Calculated properties

| formula | system | method | remark | ¹⁷O C_Q [MHz] |
|---|---|---|---|---|
| amorphous InGaZnO4 of low density (5.53 g/cm³) | O atom (bonded to 1 In, 1 Ga and 1 Zn; 3.41 Å from the defect) at an O vacancy (charge 0; the missing O was bonded to 1 In, 1 Ga and 2 Zn; nearest metals In at 1.9 Å, Zn at 2.0 Å, Zn at 2.2 Å, Ga at 2.3 Å and Zn at 3.6 Å) | LAK on r2SCAN geometries | such values missed their lab check; a learned potential made the glass | 5.06 |